Simulation summary

Crystal	Case	Functional	Remark	⁹¹Zr nuclear quadrupole coupling constant (NQCC) [MHz]
m-zirconium dioxide	silver incorporated on the zirconium sublattice (Ag(Zr)), charge -2, spin 1/2, about C1 symmetry, nucleus: Zr with 7 O at 1.97 to 2.28 Å, 3.84 Å from the atom with the most spin	DD-PBE0 on HSE06 geometries	not checked against measurements; the sign means little, as η is near 1	31.0